DFT results

Q: What does GGA-PBEsol give for Al10Co2NbTaTi2 (space group I4/mmm) (remark: without LO-TO splitting)?
A: The maximum zone-center phonon frequency (no LO-TO splitting) is 411 cm^-1.

Task: estimate the PET-MAD-S 1.6 (machine-learned potential) result for Nb2ZrC2 (space group Immm) (remark: without LO-TO splitting).
Answer: maximum zone-center phonon frequency (no LO-TO splitting) 599 cm^-1

Task: estimate the GGA-PBEsol result for Hg2Ca3As4 (space group C2/m) (remark: without LO-TO splitting).
Answer: maximum zone-center phonon frequency (no LO-TO splitting) 221 cm^-1

Q: What does SevenNet-0 (machine-learned potential) give for V3Ca4O10 (space group I4/mmm) (remark: without LO-TO splitting)?
A: The maximum zone-center phonon frequency (no LO-TO splitting) is 668 cm^-1.

Task: estimate the GGA-PBEsol result for Mg2Zn2SeTe3 (space group P-4m2) (remark: without LO-TO splitting).
Answer: maximum zone-center phonon frequency (no LO-TO splitting) 309 cm^-1

Task: estimate the GGA-PBEsol result for Ti2CoTe4 (space group C2/m) (remark: without LO-TO splitting).
Answer: maximum zone-center phonon frequency (no LO-TO splitting) 272 cm^-1

Task: estimate the EAM (force field) result for CuAgCo4 (space group Amm2) (remark: without LO-TO splitting).
Answer: maximum zone-center phonon frequency (no LO-TO splitting) 281 cm^-1

Q: What does GGA-PBEsol give for Ga2In2N3As (space group Pm) (remark: without LO-TO splitting)?
A: The maximum zone-center phonon frequency (no LO-TO splitting) is 658 cm^-1.

Q: What does SevenNet-0 (machine-learned potential) give for Al2Pt2Lu (space group P4/nmm) (remark: without LO-TO splitting)?
A: The maximum zone-center phonon frequency (no LO-TO splitting) is 371 cm^-1.

Q: What does PET-OMat-S (machine-learned potential) give for RuCaSi3 (space group Cmmm) (remark: without LO-TO splitting)?
A: The maximum zone-center phonon frequency (no LO-TO splitting) is 464 cm^-1.

Task: estimate the PET-OMat-S (machine-learned potential) result for V5Ge (space group Cmmm) (remark: without LO-TO splitting).
Answer: maximum zone-center phonon frequency (no LO-TO splitting) 313 cm^-1

Q: What does MACE-MPA-0 (machine-learned potential) give for Pb2Si3O8 (space group C2/m) (remark: without LO-TO splitting)?
A: The maximum zone-center phonon frequency (no LO-TO splitting) is 781 cm^-1.

Task: estimate the MACE-MPA-0 (machine-learned potential) result for TlBa2SbO6 (space group P4/mmm) (remark: without LO-TO splitting).
Answer: maximum zone-center phonon frequency (no LO-TO splitting) 649 cm^-1

Q: What does PET-OMAD-S (machine-learned potential) give for InScSe2 (space group R3m) (remark: without LO-TO splitting)?
A: The maximum zone-center phonon frequency (no LO-TO splitting) is 268 cm^-1.

Task: estimate the HSE result for Ti3MoPb2 (space group Cmmm) (remark: without LO-TO splitting).
Answer: maximum zone-center phonon frequency (no LO-TO splitting) 286 cm^-1

Q: What does MACE-MPA-0 (machine-learned potential) give for B2 IrAl (space group Pm-3m) (at 4 GPa) (remark: without LO-TO splitting)?
A: The maximum zone-center phonon frequency (no LO-TO splitting) is 270 cm^-1.